With MACE-MPA-0 (machine-learned potential), we obtain for Cu2MnGaSe4 (I-4) (uniaxial strain ε = +1% along [001]) a volume of 22.8 Å³/atom.